LC-ωPBE-D3(BJ)/SMD//B3LYP-D4 run on Si–Ge bond cleavage in Si(GeH₃)₃-GeH₃ (a cluster model of SiGe) by F⁻ in aqueous solution, 3 further explicit waters, etchant at 1 mol/L, associative path (remark: this method missed its lab check; no saddle was found, so a constrained structure stands in for it) finished: free energy of the second transition state (Si–Ge bond breaking) relative to the isolated reactants at 25 °C = 120.3 kJ/mol
r2SCAN meta-GGA run on C (Fd-3m), B on C's site next to B on C's site, in its lowest form at each charge (remark: the pair may not be bound) finished: charge-state -2 relaxation volume, Fermi level pinned to the valence band edge = 3.8 Å³, V_rel (q = -2, EF = CBM) = 2.2 Å³, sensitivity of the defect formation energy to biaxial tensile strain in the (001) plane, charge state -2, electron chemical potential at the VBM = -191 meV/%, rate of change of the formation energy with uniaxial-stress tensile strain along [110], q = -2, Fermi energy at the valence band edge, lowest value over orientations = -95 meV/%, maximum strain derivative of the defect formation energy over orientations, uniaxial tension along [110], charge state -2, Fermi level at the VBM = -93 meV/%
LAK on r²SCAN geometries run on amorphous indium zinc oxide with an atomic In:Zn ratio of 1:5, O atom (bonded to 2 In and 2 Zn at 2.00 to 2.23 Å), defect-free, quenched sample 1 (remark: such values missed their lab check; a learned potential made the glass) finished: oxygen-17 quadrupolar coupling C_Q = -1.50 MHz
CCSD(T)//ωB97X-D3(BJ) run on electron-impact cracking of InCl₂(NSi₂H₆) gas to InCl(NSi₂H₆)⁺ + Cl + 2e⁻ (remark: not checked against measurements) finished: thermochemical onset at 0 K = 11.19 eV